Formula & Case & Functional & Remark & In 1s BE shift (initial state only) vs. mean In BE of the defect-free film [eV] & Defect-induced initial-state shift in the In 1s binding energy of the same atom [eV] \\
\hline
amorphous-phase InGaZnO$_{4}$ & In atom (bonded to 5 O and 1 H; to 6 O without the defect; 2.11 Å from the defect) at an O vacancy holding one H (charge +1; as H on metal; the missing O was bonded to 3 In and 1 Ga; nearest metals Ga at 1.9 Å, In at 2.2 Å, In at 2.4 Å, In at 2.6 Å and Ga at 3.6 Å) & r²SCAN & not checked against measurements; a learned potential made the glass; without the cell's charged background, about 0.2 eV higher per unit of positive charge; with the core hole its sign may differ & -0.05 & 0.37 \\